| Crystal | Space group | System | Functional | Remark | Result |
|---|---|---|---|---|---|
| amorphous In-Ga-Zn-O (In:Ga:Zn = 3:1:1) | - | O atom (bonded to 4 In; 3.71 Å from the defect) at an O vacancy (charge +2; the missing O was bonded to 2 In and 1 Ga; nearest metals Ga at 2.1 Å, In at 2.2 Å, In at 2.3 Å, In at 3.2 Å and Zn at 3.3 Å) | LAK on r2SCAN geometries | such values missed their lab check; a learned potential made the glass; includes a lasting rearrangement of the glass | C_Q (e²qQ/h) of ¹⁷O 2.77 MHz |
| SiBr₂I* → SiBr₂* + I* on the Si-terminated Mo₅Si₃(110) surface | - | - | r2SCAN+rVV10//rev-vdW-DF2 | not checked against measurements | reaction energy for separately adsorbed reactants and products -1.27 eV |
| the reaction Ni(iPr-dad)2(g) + 2 SiH3N(CH3)2(g) → NiSi2(s) + 2 iPr-dad(g) + 2 CH3CN(g) + 6 H2(g) | - | iPr-dad: 1,4-diisopropyl-1,4-diazabutadiene | optB88-vdW//rev-vdW-DF2 | this method missed its lab check, putting depositions too far uphill | ΔEel for the reaction 3.29 eV; reaction free energy ΔG(T = 200 °C, pi = 1 bar for each gas) -2.22 eV; reaction free energy ΔG(T = 300 °C, pi = 1 bar for each gas) -3.17 eV; reaction free energy ΔG(T = 400 °C, pi = 1 bar for each gas) -4.13 eV |
| elementary step (CH₃)₂NNH₂* + * → CH₃N(CH₂)NH₂* + H* on Ni(111) | - | - | rev-vdW-DF2 | not checked against measurements | reaction energy for separately adsorbed reactants and products -0.10 eV |
| amorphous In-Ga-Zn-O (In:Ga:Zn = 3:2:1) | - | Ga atom (bonded to 5 O; 3.81 Å from the defect) at interstitial H (charge -1; as H on metal; nearest metals Zn at 1.7 Å, In at 1.8 Å, In at 2.6 Å, In at 3.3 Å and Ga at 3.7 Å) | HSE06 on r2SCAN geometries | such values missed their lab check; a learned potential made the glass; usually not the lowest form at this charge; the sign means little, as η is near 1 | ⁷¹Ga quadrupolar coupling constant C_Q -12.8 MHz |
| monoclinic gallia | - | complex of a substitutional fluorine impurity at the oxygen site and a substitutional magnesium impurity at the gallium site, charge +1, spin 1/2, on the O site with 3 Ga at a mean 1.91 Å and the Ga site with 6 O at a mean 2.00 Å, about C1 symmetry, nucleus: F with 1 Ga at 1.90 Å and 1 Mg at 2.11 Å, part of the defect, 3.1 Å from the atom with the most spin | HSE06 hybrid DFT | - | Voronoi atomic spin population ρ -0.001 electrons |
| ZnInGaO₄ (IGZO) | R3m | V_O, ordered structure, O site coordinated by 1 Ga and 3 Zn, neutral charge state, defect concentration 1×10²⁰ cm⁻³ | r2SCAN + T-matrix and Boltzmann transport | this method missed its lab check; the real, disordered material conducts heat much less well; a lower structure may have been missed; this charge state may not be the stable one | average rate of phonon scattering by defects at 0.5 THz 0.031 ns⁻¹; average rate of phonon scattering by defects at 1 THz 0.59 ns⁻¹; average rate of phonon scattering by defects at 1.5 THz 4.4 ns⁻¹; average rate of phonon scattering by defects at 2 THz 48 ns⁻¹ |
| amorphous In-Ga-Zn-O (In:Ga:Zn = 4:1:1) | - | O atom (of a hydroxyl; neighbours In at 2.09 Å (which has 5 O), In at 2.28 Å (6 O), In at 2.41 Å (6 O); H at 0.972 Å; 0.97 Å from the defect) at interstitial H (charge +1; as a hydroxyl; nearest metals In at 2.5 Å, In at 2.5 Å, In at 2.8 Å, In at 3.0 Å and In at 3.3 Å), broadening = 1 eV, energy calibrated to expt. ZnO peak | r2SCAN with half a core hole | not checked against measurements; a learned potential made the glass | O K-edge absorption intensity at the top of peak 1 of 2 (as a cross section) 1.14 Mb; O K-edge XANES peak height (absolute cross section, 2nd of 2 peaks) 0.89 Mb |